Mg-doped 4H-SiC (P6₃mc, 1.3×10²¹ cm⁻³, 2.78% of Si sites substituted), periodic array of neutral dopants, site beside 4 C (quasi-cubic), at the undoped r2SCAN lattice, site symmetry 3m, no spin-orbit coupling | LAK on r²SCAN geometries (remark: not checked against measurements; another form is close in energy, and other methods may prefer it; one dopant per cell can't show mixed charge states) | number of mobile carriers per dopant in the bands of the host: 0.00
the reaction Ti(N(CH3)2)3(Cp)* + H* → Ti(N(CH3)2)2(Cp)* + HN(CH3)2* on N/Ti-terminated TiN(100) | harmonic transition-state theory on rev-vdW-DF2 (remark: this method missed its lab check on barriers) | log10(k_f/s⁻¹) at 200 °C, per site at unit coverages: -2.4 | log10(k_f/s⁻¹) at 300 °C, per site at unit coverages: 0.4 | log10(k_f/s⁻¹) at 400 °C, per site at unit coverages: 2.3 | log10 of the backward rate constant in site⁻¹ s⁻¹ at 300 °C and unit coverages: -16.7
the third intermediate in the aqueous cleavage of the Si-N bond of Si(NH2)F2-NHSiH3 (a cluster model of silicon nitride) by HO2⁻ (keeping its O-O bond), 3 further explicit waters, etchant at 1 mol/L, associative path; at this point: adduct | ωB97M-V/SMD//B3LYP-D4 | Wiberg bond index (WBI) for the Si-N bond to the departing group: 0.61 | partial charge on the central Si from IAO population analysis: 1.83 e | IAO-derived partial atomic charge on the N being displaced: -1.16 e
amorphous In-Ga-Zn oxide (In:Ga:Zn = 1:3:6), O atom (bonded to 1 Ga and 2 Zn; 2.71 Å from the defect) at an O vacancy holding two H (charge 0; as two H on metals; the missing O was bonded to 2 Ga and 1 Zn; nearest metals Ga at 1.8 Å, Ga at 1.9 Å, Zn at 2.5 Å, Ga at 2.6 Å and Zn at 3.2 Å) | HSE06 on r²SCAN geometries (remark: such values missed their lab check; a learned potential made the glass) | ¹⁷O quadrupole coupling constant (C_Q): 3.89 MHz
exchange reaction BBr3(g) + SiH(CH3)3(g) → BHBr2(g) + SiBr(CH3)3(g) | ωB97M-V//ωB97X-D3(BJ) (remark: not checked against measurements) | enthalpy change from reactants to products at 298 K: -50.4 kJ/mol | Gibbs free energy of the products relative to the reactants at 100 °C and 1 bar: -53.8 kJ/mol | Gibbs free energy of the products relative to the reactants at 200 °C and 1 bar: -54.7 kJ/mol | Gibbs free energy of the products relative to the reactants at 300 °C and 1 bar: -55.6 kJ/mol | Gibbs free energy of the products relative to the reactants at 400 °C and 1 bar: -56.6 kJ/mol
diamond cubic silicon (Fd-3m), Te-B pair (Te_{Si}–B_{Si}), charge 0, spin 1/2, about Cs symmetry, nucleus: Si with 3 Si at 2.33 to 2.34 Å and 1 Te at 2.66 Å, with the most spin, mean of 2 alike | PBEsol on HSE06 geometries (remark: the cell is far too small for this state; sensitive to the k-mesh) | Voronoi spin population of the atom: 0.068 electrons
bare (111)-oriented rhodium surface, ordered monolayer of the alcohol C10H5F17O (R-OH → RO* + ½ H2, R = 1H,1H,2H,2H-perfluorodecyl) | rev-vdW-DF2 (remark: not checked against measurements; a small difference, which magnifies errors) | incremental reaction energy per added molecule (2.30 → 2.68 nm⁻², negative if exothermic): -1.5 eV | incremental reaction energy per added molecule (2.68 → 3.22 nm⁻², negative if exothermic): -0.8 eV
3C-SiC (F-43m), K migration by the interstitial mechanism, path: the lowest for long-range travel, charge +1 | r2SCAN (remark: a change of spin could lower the barrier; not checked against measurements) | migration energy ΔE_m: 1.57 eV | ΔV_m (> 0 if the migration barrier rises under compression): 3.1 Å³ | minimum ∂E_m/∂ε_biax over orientations, (001) plane, tensile strain positive: -76 meV/% | strain derivative of the migration barrier for biaxial strain in the (001) plane (tensile positive), maximum over orientations: -29 meV/% | smallest signed change in migration barrier per unit tensile strain over all orientations, uniaxial stress along [110]: -104 meV/% | (∂E_m/∂ε)_max over orientations, uniaxial stress along [110], tension positive: 73 meV/%
PtAl2 (platinum dialuminide) (Fm-3m), fluorite-type structure, in uniaxial strain normal to (111), lateral lattice held | r2SCAN | in-plane normal stress along [1-10] at maximum stress (tension positive): 12.7 GPa | normal stress along the in-plane direction transverse to [1-10] at the highest stress (tensile positive, compressive negative): 12.7 GPa | d_min(Pt–Al) at peak stress (neighbor pairs of the unstrained lattice): 2.65 Å | max. Pt-Al interatomic distance at max. stress (zero-strain neighbor list): 3.03 Å | d_min(Al–Al) at peak stress (neighbor pairs of the unstrained lattice): 3.09 Å | max. Al-Al interatomic distance at max. stress (zero-strain neighbor list): 3.25 Å
Si2N2O (Cmc21), C on N's site next to N on O's site, charge -1, spin 1/2, about C1 symmetry, nucleus: Si with 1 O at 1.63 Å, 2 N at 1.72 to 1.74 Å and 1 C at 1.79 Å, 1.79 Å from the atom with the most spin | HSE06 (remark: the isotropic part lacks core polarization) | ²⁹Si a_iso: 37.7 MHz | anisotropic ²⁹Si hyperfine constant b (A∥ = a + 2b): -1.65 MHz
beta-gallium oxide, substitutional Au on the Ga site (Au_{Ga}), charge +1, spin 1/2, on the Ga site with 6 O at a mean 2.00 Å, about C1 symmetry, nucleus: O with 2 Ga at 1.87 to 2.00 Å and 1 Au at 2.00 Å, 2.0 Å from the atom with the most spin | PBEsol on HSE06 geometries (remark: the sign means little, as η is near 1) | ¹⁷O C_Q: 8.09 MHz
MgO (Fm-3m), Hg on Mg's site, charge -1, spin 1/2, about Oh symmetry, nucleus: Mg with 6 O at 2.08 to 2.10 Å, 5.95 Å from the atom with the most spin, mean of 12 alike | HSE06 (remark: the isotropic part lacks core polarization) | smallest-magnitude principal value of the ²⁵Mg hyperfine tensor: -0.81 MHz | ²⁵Mg A-tensor eigenvalue ranked second by absolute value: -0.81 MHz | largest-magnitude principal value of the ²⁵Mg hyperfine tensor: -0.87 MHz
α-cristobalite SiO2(101) with 4.9 single silanols per nm², reaction O-Co(EtCp)* + H2O → O-Co(OH)* + EtCpH (co-reactant's ligand exchange; following O-H* + Co(EtCp)2 → O-Co(EtCp)* + EtCpH; the grafted Co is bonded to one O and one OH of the surface), 1.63 nm² cell | ωB97M-V//r²SCAN+rVV10 (remark: not checked against measurements) | energy change on going from the separated reactants to the separated products: 0.77 eV | energy of reaction from isolated reactants to adsorbed products, before any product desorbs: -0.24 eV | energy cost of desorbing the gaseous product from the surface: 1.01 eV
antipolar Pbca-Hf0.5Zr0.5O2 with 3.12% of the host cations replaced by zinc and 1.56% of the oxygen sites left vacant to compensate, clamped to the polar phase's (001) plane at -2% biaxial strain, in its own lowest orientation, one quasi-random Zr16Hf15ZnO63 cell | r²SCAN+rVV10 | effective coordination number of O: 3.4 | mean bond length around O: 2.135 Å
Al3Ti (titanium trialuminide) (I4/mmm), free-standing wire, 0.47 nm across and running along [110],, D022 structure, 6 atoms per repeat, as Al4Ti2, 300 K, current along the wire | r2SCAN (remark: not checked against measurements; partly reconstructed from the ideal cut; magnetic here, unlike the bulk, perhaps spuriously; another spin state competes; gapped, so only thermal carriers conduct and the value is very unsure) | G_ball: 0.0040 G₀ | area-normalized ballistic conductance: 0.0018 ×10¹⁵ S/m² | Sharvin conductance per unit area relative to the bulk value: 0.0036 | conductivity relative to bulk at the same constant relaxation time: 0.0010
outward migration of atomic boron at the aluminum-terminated (100) surface of NiAl, 1.5 B atoms/nm², from its most stable site up to 2.15 Å deep to that on the surface | rev-vdW-DF2 (remark: not checked against measurements; a host atom moved far off its site; metastable, as a structure with a displaced host atom lies lower; the saddle leads to a state with a displaced host atom) | overall barrier height excluding zero-point energy: 0.36 eV | ΔE_ZPE (transition state minus initial state): -0.02 eV | prefactor of the rate constant at 300 °C: 7.2e+12 s⁻¹